## bulk solid MgF2 (P42/mnm), etch reaction MgF2(s) + Hacac(g) → MgF(acac)(g) + HF(g)
HSE06-D3(BJ)//r²SCAN+rVV10 results
remark: only r2SCAN+rVV10 has a lab check's verdict
net reaction energy per atom removed: 3.33 eV

## monoclinic ZrO2 (P21/c), C on O's site next to Si on Zr's site, charge +4, at a 3-fold site of O, C1 symmetry, local vibrational mode: the 3rd highest of 3
r²SCAN results
remark: its lab check passed, but had no case like this
harmonic vibrational frequency shift on substituting ¹³C for the defect's ¹²C: -5.4 cm-1
²⁸Si→³⁰Si isotope shift of the harmonic frequency for the defect's Si atom: -5.4 cm-1

## gold (Fm-3m), substrate-free layer, 1.17 nm thick, parallel to the (110) plane, number of atomic layers N = 8
r²SCAN results
density of states at the Fermi level: 0.286 states/(eV atom)

## the gas-phase dissociative electron attachment e⁻ + CFClBr → CFCl + Br⁻
PBE0-D3(BJ)//ωB97X-D3(BJ) results
remark: not checked against measurements
reaction threshold energy from thermochemistry at 0 K: -1.12 eV

## germanium, point defect Li_{Ge}, q = -3, Li displaced from the lattice site on relaxation, similar to a vacancy–interstitial complex
r²SCAN results
remark: rough, as its electronic state depends on the k-points; rough, as an atom is too loosely held to be harmonic; sensitive to a small gap between the defect's levels
Li–Ge bond-stretching force constant (11th closest Ge atom among the neighbours of Li and of its original site): 0.1 eV/Å²
Li–Ge stretching force constant for the 12th to 13th nearest Ge among the neighbors of Li and of its initial site: 0.0 eV/Å²

## indium gallium zinc oxide (R3m), point defect Ca_{Zn}, charge-neutral defect, ordered configuration, averaged over crystal directions
HSE06 (partly with r²SCAN force constants) + T-matrix and Boltzmann transport results
remark: the same calculation in r2SCAN missed its lab check; the real, disordered material conducts heat much less well
defect concentration for a 10% reduction in lattice thermal conductivity at 300 K: 1.1e+20 per cm³

## the reaction SiBr2I2* → SiBrI2* + Br* on Si-terminated hexagonal MoSi2(10-11)
rev-vdW-DF2 results
remark: this method missed its lab check; the surface itself rearranges
reaction barrier measured from the adsorbed reactant: 0.45 eV
transition-state energy referenced to the vapour-phase reactant: -0.23 eV

## the aqueous cleavage of the Ge-H bond of GeH(SiH3)F-H (a cluster model of SiGe) by F⁻, 3 further explicit waters, etchant at 1 mol/L, associative path
ωB97M-V/SMD//B3LYP-D4 results
remark: this method missed its lab check; ωB97M-V's barriers for Ge and SiGe are far above those from measured etch rates
effective activation Gibbs energy at 25 °C (maximum rise above the lowest preceding minimum, reactants included): 146.0 kJ mol⁻¹
common logarithm of the transition-state theory (TST) rate per bond per second in 1 molar etchant at 25 °C: -12.8
log_10 of the per-bond second-order Eyring rate constant (M⁻¹ s⁻¹) at 25 °C in the dilute limit: -12.8